Calculated properties

We ran optB88-vdW//rev-vdW-DF2 on the reaction Ir(C2H4)2(acac)* + O* → Ir(C2H4)2* + CH3C(O)2CHC(CH3)O* on Ir(111) precovered with 7.4 O per nm² (1.61 nm² cell, acac: acetylacetonate) (remark: the same calculation in rev-vdW-DF2 missed its lab check on clean surfaces' barriers; only an estimate, as no saddle converged) and found that its barrier height from the separately adsorbed reactants is 2.29 eV.

We ran r2SCAN + T-matrix and Boltzmann transport on a phosphorus interstitial ($\mathrm{P_{i}}$) in bixbyite indium oxide (Ia$\bar{3}$) (BTE-RTA, T = 300 K, q = +5, n$_{def}$ = 1e20 cm⁻³, carrier-phonon scattering not included) (remark: this method missed its lab check on dopants that give free carriers; the defect's scattering is probably a little low; rough, as an atom is too loosely held to be harmonic) and found that its upper cutoff frequency for 50% of the cumulative phonon thermal conductivity is 1.2 THz and its phonon mean free path at 50% cumulative thermal conductivity is 29 nm.

We ran B3LYP-D4/C-PCM on the first transition state in the aqueous cleavage of the Si-H bond of Si(SiH3)3-H (a cluster model of silicon) by HF2⁻ (1 further explicit water, etchant at 1 mol/L, associative path; at this point: Si-F forms) and found that its length of the Si–H bond to the leaving group is 1.489 Å, its magnitude of the unstable-mode frequency is 72 1/cm, its r(Si–F, forming) is 2.039 Å and its entering group–reaction centre–leaving group angle is 83 °.

When an O atom (bonded to 1 In and 3 Zn; 2.85 Å from the defect) at an O vacancy holding one H (charge +1; as H on metal; the missing O was bonded to 2 In and 2 Zn; nearest metals Zn at 1.9 Å, Zn at 2.2 Å, In at 2.4 Å, In at 2.4 Å and Zn at 3.1 Å) in a-InZnO (In:Zn = 1:3) is calculated with HSE06 on r2SCAN geometries (remark: such values missed their lab check; a learned potential made the glass), the ¹⁷O QCC (C_Q) is -3.46 MHz.

When a substitutional hafnium impurity at the yttrium site (HfY) in cubic yttrium oxide (Ia$\bar{3}$) (charge 0, spin 1/2, on the Y site with 6 O at a mean 2.28 Å, about C1 symmetry, nucleus: O with 1 Hf at 2.06 Å and 3 Y at 2.30 to 2.37 Å, 2.37 Å from the atom with the most spin) is calculated with HSE06, the smallest-magnitude principal value of the ¹⁷O hyperfine tensor is -14.0 MHz, the ¹⁷O A-tensor eigenvalue of intermediate magnitude is -14.3 MHz, the ¹⁷O A-tensor eigenvalue of largest magnitude is -22.3 MHz and the core-polarization contribution to the ¹⁷O isotropic hyperfine coupling constant is 1.48 MHz.

When an Al atom (bonded to 4 O at 1.73 to 1.86 Å; 1.9 Å from the defect's centre; 0.2 Å into the amorphous InGa3Zn2O8 from the interface) at N on O's site with added H (charge +4; spin moment 2 μB; 0.4 Å into the amorphous InGa3Zn2O8 from the interface) in a stack of amorphous Al$_2$O$_3$ film on amorphous InGa$_3$Zn$_2$O$_8$ is calculated with HSE06 ΔSCF (remark: atoms' shifts narrowly missed their lab check; one small model of the interface; the mean of any spin-split line; includes a wider rearrangement of the stack; an unsure alignment; the frozen core made Al's shifts 12% off in test molecules), the Al 2p binding energy shift with respect to the same atom without the defect is 0.26 eV.

We ran harmonic transition-state theory on RPBE//rev-vdW-DF2 on the reaction RuCl4* → RuCl3* + Cl* on Ru/Si-terminated CsCl-type RuSi(110) precovered with 14.4 Si per nm² (0.97 nm² of surface per periodic cell) (remark: no saddle was found on the path; further bonds break past the saddle) and found that its lg(k$_{fwd}$/s⁻¹) at 200 °C is -13.6, its lg(k$_{fwd}$/s⁻¹) at 300 °C is -8.6, its lg(k$_{fwd}$/s⁻¹) at 400 °C is -5.0 and its log10 γ at 300 °C, γ = reaction probability per gas-surface collision is -5.2.

When interstitial H near the interface of amorphous Al2O3 on SnO(001) (0.0 Å into SnO from interface 1, bonded to 1 O in charge state +1 and to 1 Sn in charge state -1) is calculated with HSE06+D3(BJ) (remark: one site in one model; the H stays a proton, with its electrons on the stack's own atoms), the net spin polarization N↑ − N↓ in charge state 0 is 1 Bohr magnetons, the distance from the H atom to its nearest bonded neighbor, O, in the 0 charge state is 0.975 Å, the IAO charge of the H atom, charge state 0 is 0.39 e and the highest Hirshfeld atomic spin density, on Sn, q = 0 is 0.26 Bohr magnetons.

We ran G0W0@ωB97X-D3(BJ)//ωB97X-D3(BJ) on gaseous Zn(NEt2)2 (name: bis(diethylamido)zinc) (remark: not checked against measurements) and found that its binding energy of occupied level 8, counted from the highest, with levels of like energy grouped is 13.5 eV, its binding energy of occupied level 9, counted from the highest, with levels of like energy grouped is 13.8 eV, its binding energy of occupied level 10, counted from the highest, with levels of like energy grouped is 14.4 eV, its binding energy of occupied level 11, counted from the highest, with levels of like energy grouped is 14.5 eV, its binding energy of occupied level 12, counted from the highest, with levels of like energy grouped is 15.1 eV and its binding energy of occupied level 13, counted from the highest, with levels of like energy grouped is 15.1 eV.

We ran HSE06 on a Ga vacancy near the interface of SiO$_2$ on the polar faces of Al$_{0.25}$Ga$_{0.75}$N (3.9 Å into the Al$_{0.25}$Ga$_{0.75}$N from interface 2 (N-face (000$\bar{1}$) Al$_{0.25}$Ga$_{0.75}$N against SiO$_2$), site bonded to 4 N) (remark: one site in one model; a metastable level; a broken-symmetry spin state; this method missed its lab check) and found that its vertical trap level above E$_V$ of Al$_{0.25}$Ga$_{0.75}$N, charge state +1 → 0 is 1.36 eV, its Franck-Condon shift in the final state of the +1 → 0 charge transition is 0.45 eV, its vertical trap level above E$_V$ of Al$_{0.25}$Ga$_{0.75}$N, charge state 0 → +1 is 0.33 eV, its Franck-Condon shift in the final state of the 0 → +1 charge transition is 0.59 eV and its mass-weighted displacement ΔQ between charge states +1 and 0 is 2.1 amu^½ Å.

We ran HSE06 on the complex formed by a substitutional carbon impurity at the nitrogen site and a hydrogen interstitial ($\mathrm{C_{N}}$–$\mathrm{H_{i}}$) in boron nitride (F$\bar{4}$3m) (charge -1, spin 1/2, about Cs symmetry, nucleus: N with 4 B at 1.55 to 1.57 Å, 2.54 Å from the atom with the most spin) (remark: this charge is never the stable one) and found that its atomic p spin population ρ$_p$ (PAW sphere) is 0.004 electrons.

We ran r²SCAN on O-doped AlP (F-43m, 7.6×10²⁰ cm⁻³, 3.12% of P sites substituted) (non-SOC calculation, ordered array of charge-neutral dopants, undoped r2SCAN cell parameters, dopant point group 3m) (remark: not checked against measurements) and found that its O share of the CB edge is 1.4 % and its conduction band edge spin splitting (minority minus majority) is -0.103 eV.

We ran rev-vdW-DF2 on H$_2$ adsorbate on Ru(10$\bar{1}$5) predosed with 1.8 dmbd per square nanometre (1.69 nm² cell, dmbd: 2,3-dimethylbutadiene) (remark: this method missed its lab check on clean surfaces; an adsorbed state may be short-lived; it may split as it lands; the clean surface's cell may differ in width) and found that its change in E$_{ads}$ with respect to the pristine surface (positive = less strongly bound) is 0.06 eV.

When the complex formed by a carbon interstitial and an aluminum vacancy ($\mathrm{C_{i}}$–$\mathrm{V_{Al}}$) in Al$_3$Li (Pm$\bar{3}$m) (in a hole beside the vacant site) is calculated with PBEsol (remark: not checked against measurements), the formation energy relative to the most stable C site in the extreme Al-rich limit, where a native defect has zero formation energy is 0.85 eV, the formation energy relative to the most stable C site in the extreme Li-rich limit, where a native defect has zero formation energy is 0.73 eV and the E$_f$ − E$_f$,min for C sites at mid-range chemical potentials is 0.79 eV.

We ran r²SCAN on gallium antimonide (F$\bar{4}$3m) ((110) biaxial tension, equal in-plane strains, zero out-of-plane normal stress) and found that its stored elastic energy when biaxially strained by 0.8% is 1.3 meV/atom, its stored elastic energy when biaxially strained by 2% is 8.2 meV/atom, its stored elastic energy when biaxially strained by 4% is 31.6 meV/atom, its stored elastic energy when biaxially strained by 6% is 68.2 meV/atom, its stored elastic energy when biaxially strained by 8% is 115.8 meV/atom and its stored elastic energy when biaxially strained by 10% is 172.5 meV/atom.

We ran PBEsol ΔSCF on r2SCAN+rVV10 geometries on a Zr atom (in Cl2Zr; bonded to 2 Cl, and to 3 O of the surface) of the adsorbed product of the step O-H* + O-ZrCl3* → (O)2ZrCl2* + HCl (earlier: ZrCl4 binds at O-H and loses Cl as HCl) on hydroxylated α-Al$_2$O$_3$(0001) surface with 15.3 bridging OH groups per nm² (θ = 0.73 nm⁻²) (remark: not checked against measurements; the product may have lower forms; less sure for a transition metal in a compound) and found that its Zr 3d5/2 CLS relative to Zr coordinated to 4 Cl in an isolated ZrCl$_4$ molecule is -3.41 eV.